Calculated properties

DFT-r2SCAN predicts that rhombohedral Cd2Hg13 [R-3m] (remark: with most of the surface rearranged) has a particle flatness (Wulff model) of 1.
r2SCAN+rVV10 gives wurtzite-stannite CdCu2GeS4 a particle flatness (Wulff model) of 1.47, a largest {hkl} Wulff area fraction of 40 % and a weighted surface energy γ̄ (Wulff shape) of 0.544 J m⁻².
r2SCAN+rVV10 predicts that rhombohedral AlGaSb2 [R3m] has a particle flatness (Wulff model) of 1 and a weighted surface energy γ̄ (Wulff shape) of 0.74 J m⁻².
DFT-r2SCAN predicts that orthorhombic SnB4O7 [Pmn21] has a particle flatness (Wulff model) of 1.123, a largest {hkl} Wulff area fraction of 36 %, a weighted surface energy γ̄ (Wulff shape) of 0.66 J m⁻² and a formation energy at a particle size of 5 nm of -2.319 eV atom⁻¹.
r2SCAN+rVV10 predicts that As2Se5 [Fdd2] (remark: with most of the surface rearranged) has a particle flatness (Wulff model) of 1.08.
DFT-r2SCAN predicts that monoclinic ZnMnAs [P21/m] has a particle flatness (Wulff model) of 1.15, a largest {hkl} Wulff area fraction of 57 % and an ECS sphericity of 0.87.
DFT-r2SCAN gives KV3O7 [Pmmn] a particle flatness (Wulff model) of 3.3, an elongation of the Wulff shape of 1.15 and an ECS sphericity of 0.73.
r2SCAN+rVV10 predicts that monoclinic ZnSrB2O5 [C2] has a particle flatness (Wulff model) of 1.468 and a weighted surface energy γ̄ (Wulff shape) of 1.07 J m⁻².